Simulation summary

Calculations on BHfRh₃(100) (Pm3̄m, No. 221) (top layer a half-occupied layer of HfRh, then Rh₂B) with r2SCAN meta-GGA yield a workfunction of 3.77 eV. With r2SCAN meta-GGA, we obtain for Pd₄Si(001) (Cmmm, No. 65) (top layer 2 Pd, then Pd₂Si) a workfunction of 4.39 eV. Calculations on InPt₅Si(100) (P4/mmm, No. 123) (top layer a half-occupied layer of Pt₂In, then Pt₃Si) with r2SCAN meta-GGA yield a workfunction of 4.67 eV. Calculations on FePTi(001) (Pnma, No. 62) (top layer Ti, then P) with r2SCAN meta-GGA yield a workfunction of 3.99 eV. With r2SCAN meta-GGA, we obtain for ordered VW₀.₂₅Mo₀.₇₅(011) (Pmmm, No. 47) (top layer VW, then VMo) a workfunction of 3.96 eV. Calculations on Ba₂BiCu₂S₅(001) (C2/m, No. 12) (top layer a half-occupied layer of Bi, then S) with r2SCAN meta-GGA yield a workfunction of 4.50 eV. With r2SCAN meta-GGA, we obtain for Al₂CTa₃(111) (P4₁32, No. 213) (top layer Ta₂C (out of Ta₃C), then Al) a workfunction of 3.95 eV. Calculations on the (10-11) surface of Sc8CO3N3 (R-3m) (ending in half a plane of O2N over 4 Sc) with r2SCAN meta-GGA yield a workfunction of 4.46 eV.